Simulation summary

DFT (PBEsol) run on BaHgSn (space group P6̄m2) (remark: without LO-TO splitting) finished: highest phonon wavenumber at q = 0 (without LO–TO splitting) = 144 cm⁻¹
rVV10 run on TiPtS₂Se₂ (space group P3m1), uniaxial strain ∥ [11̄00]: -3% (remark: without LO-TO splitting) finished: highest phonon wavenumber at q = 0 (without LO–TO splitting) = 321 cm⁻¹
DFT (PBEsol) run on Ag₂CuAl₉ (space group P3̄m1) (remark: without LO-TO splitting) finished: highest phonon wavenumber at q = 0 (without LO–TO splitting) = 328 cm⁻¹
DFT (PBEsol) run on CuSn₂ (space group Fm3̄m), lattice parameters set to IrSn₂ values (remark: without LO-TO splitting) finished: highest phonon wavenumber at q = 0 (without LO–TO splitting) = 140 cm⁻¹
DFT (PBEsol) run on MoCu₂Au₂ (space group P3̄m1) (remark: without LO-TO splitting) finished: highest phonon wavenumber at q = 0 (without LO–TO splitting) = 244 cm⁻¹
DFT (PBEsol) run on TiNb₃C₂N₂ (space group I4/mmm) (remark: without LO-TO splitting) finished: highest phonon wavenumber at q = 0 (without LO–TO splitting) = 604 cm⁻¹
r2SCAN meta-GGA run on In2GaP2As (space group I-4m2), +3% biaxial strain in the (001) plane (remark: without LO-TO splitting) finished: highest phonon wavenumber at q = 0 (without LO–TO splitting) = 316 cm⁻¹
r2SCAN meta-GGA run on InGaO₃ (space group Pcca) (remark: without LO-TO splitting) finished: highest phonon wavenumber at q = 0 (without LO–TO splitting) = 822 cm⁻¹